DFT results

Crystal & Space group & System & Method & Remark & Electron band mass [m₀] & expt. \\
\hline
Ga5ScN6 & R3 & on the lattice of Ga5AlN6 & GGA-PBE & - & 0.24 & - \\
zinc-blende GaP & F-43m & - & r²SCAN & - & 0.32 & electron mass 0.25 m_e (n-type, cyclotron mass, B along [100], pulsed-field cyclotron resonance) \\
Ba$_{2}$SrTi$_{3}$O$_{9}$ (barium strontium titanium oxide) & Pm & -1.6% (001) biaxial strain & GGA-PBE & - & 0.76 & - \\
K5NaS3 & P-62m & - & r²SCAN & - & 0.35 & - \\
wurtzite AlN & - & +2% [0001] uniaxial strain, lateral dimensions fixed & mBJ & - & 0.33 & - \\
ordered In$_{0.5}$Al$_{0.5}$BP$_{2}$ & Amm2 & +1% strain applied along the [001] axis & GGA-PBEsol & doubtful: the gap is so narrow that the bands may be inverted & 0.48 & - \\
HfSiO4 & C2 & - & PBEsol+U & - & 0.65 & - \\
GeBi2Sb2Te7 & P3m1 & +3% biaxial strain in the (0001) plane, other dimensions held & rev-vdW-DF2 & doubtful: the gap is so narrow that the bands may be inverted & 0.13 & - \\
NaCl-type KI & - & - & RPBE & - & 0.36 & electron mass 0.536 m_e (polaron mass, low temperature, cyclotron resonance) \\
Ag1 Al1 S1 Se1 & Cc & +1.5% biaxial strain in (010), no Poisson relaxation & PBEsol+D3(BJ) & - & 0.17 & - \\
dolomite-type MgCdC2O6 & R-3 & +3.6% shear strain between [1-100] and [0001] & GGA-PBE & - & 0.89 & - \\
Ge2 N4 Si1 & R3m & +1.5% (0001) biaxial strain & r²SCAN & - & 0.38 & - \\
ordered SnS$_{1.5}$Se$_{0.5}$ & Pm & - & PBE+D3 & doubtful & 0.34 & - \\
Y3Ga4N7 & C2/m & - & GGA-PBE & - & 0.21 & - \\
YSc2Ga3N6 & C2 & - & LDA & - & 0.46 & - \\
ordered GeS$_{0.2}$Se$_{0.2}$Te$_{0.6}$ & Cm & +3% [010] uniaxial strain, lateral dimensions fixed & LDA & doubtful: the gap is so narrow that the bands may be inverted & 0.19 & - \\
Pb$_{2}$SnZr$_{3}$O$_{9}$ (lead tin zirconium oxide) & P-3m1 & - & GGA-PBE & - & 0.31 & - \\
ordered GeZr$_{0.5}$Ti$_{0.5}$O$_{3}$ & P4/mmm & - & GGA-PBEsol & - & 0.26 & - \\
SrPbTiSnO6 & Pmm2 & -1.5% biaxial strain in the (001) plane & LDA & doubtful & 1.44 & - \\
ordered W$_{0.5}$Mo$_{0.5}$Te$_{2}$ & Pmmn & -0.75% strain applied along the [001] axis & LDA & doubtful & 0.54 & - \\
ordered In$_{0.25}$Ga$_{0.75}$S & P3m1 & - & r2SCAN+D3(BJ) & - & 0.56 & - \\
ordered NaTa$_{0.5}$Nb$_{0.5}$O$_{3}$ & R3 & - & vdW-DF-C09 & - & 0.63 & - \\
ordered In$_{0.5}$Ga$_{0.5}$S$_{0.5}$Se$_{0.5}$ & R3m & +1.5% strain applied along the [11-20] axis & r2SCAN+D3(BJ) & - & 0.15 & - \\
AlVO4 & Cmmm & - & GGA-PBEsol & doubtful: the gap is so narrow that the bands may be inverted & 0.81 & - \\